According to r2SCAN+rVV10, Zn2CdF6 [R-3] has a formation energy of -2.5 eV/atom.

According to r2SCAN meta-GGA, Ba8Ni2Cd7 [I4/mmm] has a volume of 35 Å³/atom.

At the r2SCAN meta-GGA level, K2(AsF6)F [Cmcm] shows a density of 2.75 g/cm³, an energy above competing phases of 89 meV/atom and a cohesive energy of 3.68 eV/atom.

At the GGA-PBE level, Fe5Li2F12 [C2/m] shows a largest atomic moment of 3.42 μB, a magnetisation of 0.62 T and a lead of parallel spins over the best other order of -29 meV per magnetic atom.

At the r2SCAN+rVV10 level, lithium ditellurite (Li2Te2O5) [C2/c] shows a computed band gap of 3.0 eV.

According to PBEsol with spin-orbit coupling, self-consistent, GaIrOsMn [F-43m] has a self-consistent anisotropy constant K in PBEsol of 12.41 MJ/m³ and a self-consistent anisotropy energy per magnetic atom in PBEsol of 4.217 meV.

According to r2SCAN meta-GGA, ordered MgTe0.5S0.5 [I-42d] has an electronic permittivity by r2SCAN of 4.52.

According to r2SCAN meta-GGA, BaB2O2F4 [P21/c] has a density of 3.42 g/cm³, an energy above competing phases of 54 meV/atom and a cohesive energy of 5.90 eV/atom.

At the r2SCAN meta-GGA level, Au7Sc22Sm4 [R-3] (remark: 4f moments left out; the magnetic order is undecided) shows a magnetic moment of 0.0 μB/atom.

At the GGA-PBE level, WCoSi [Cmcm] shows a magnetic moment of 0.0 μB/atom.

At the r2SCAN meta-GGA level, InTi2B2 [P-6m2] shows a density of 5.98 g/cm³, a cohesive energy of 5.63 eV/atom and a states at Fermi level of 0.27 per eV per atom.

According to r2SCAN meta-GGA, Be3Cr2Li [P63/mmc] has a volume of 10 Å³/atom.

At the r2SCAN meta-GGA level, LiSrAlF6 [P-31c] shows a magnetic moment of 0.0 μB/atom.

According to GGA-PBE, hafnium tritelluride (HfTe3) [P21/m] has a volume of 31 Å³/atom.

According to r2SCAN meta-GGA, V2Cu3Li3O8 [C2/c] has a density of 4.10 g/cm³, an energy above competing phases of 20 meV/atom and a cohesive energy of 4.98 eV/atom.

According to r2SCAN meta-GGA, Ag3Mg2 [C2/m] has a density of 6.88 g/cm³, an energy above competing phases of 41 meV/atom, a cohesive energy of 2.54 eV/atom and a states at Fermi level of 0.27 per eV per atom.

According to r2SCAN+rVV10, iron(III) iodide (FeI3) [C2/m] has a largest atomic moment of 3.81 μB, a magnetisation of 0.00 T and a lead of parallel spins over the best other order of -21.5 meV per magnetic atom.

At the r2SCAN+U+rVV10 level, NaVWCl6 [P-31c] shows a computed band gap of 3.1 eV.

According to r2SCAN meta-GGA, Eu2NiWO6 [I4/m] has a formation energy of -2.6 eV/atom.

At the r2SCAN meta-GGA level, Al7Ni4Mg3Sc2 [Cm] shows a formation energy of -0.5 eV/atom.

According to the learned potential PET-MAD, at its own relaxed structure and not DFT's, Rh3TiHf9Si [P63/mmc] has a volume in a learned potential, at its own relaxed structure of 19.11 Å³ per atom, a formation energy in a learned potential, at its own relaxed structures of -0.494 eV per atom and an energy above rivals in a learned potential, at its own relaxed structures of 98 meV per atom.

According to r2SCAN+U+rVV10, PdFeOCl3 [P21/m] has a density of 4.01 g/cm³ and an energy above competing phases of 22 meV/atom.

At the r2SCAN meta-GGA level, TaTlF6 [P312] shows a volume of 20 Å³/atom.

At the r2SCAN meta-GGA level, LaCsTe2 [R-3m] shows a magnetic moment of 0.0 μB/atom.

At the r2SCAN meta-GGA level, NiBaP2 [Cmcm] shows a density of 4.32 g/cm³, an energy above competing phases of 17 meV/atom and a cohesive energy of 4.29 eV/atom.

At the diffusion Monte Carlo on cohesion (with LDA's fixed nodes) level, NH4F [P-43m] shows a cohesive energy by diffusion Monte Carlo of 3.44 eV per atom.

According to r2SCAN meta-GGA, NaRhGeO4 [Imma] has a formation energy of -1.6 eV/atom.

According to PBE+U, PtVO4 [I41md] has a volume of 11 Å³/atom.

According to r2SCAN meta-GGA, NiCoUSi2 [P4/nmm] has a volume of 15 Å³/atom.

At the vdW-DF-cx level, LiNbO3-type magnesium metastannate shows a density of 5.63 g/cm³ and an energy above competing phases of 1 meV/atom.

According to r2SCAN meta-GGA, Ti3Fe3Si2B [P-62m] has a density of 5.75 g/cm³, an energy above competing phases of 56 meV/atom, a cohesive energy of 5.46 eV/atom and a states at Fermi level of 0.31 per eV per atom.

At the r2SCAN+rVV10 level, PdPt2Te4 [R-3m] shows a volume of 23 Å³/atom.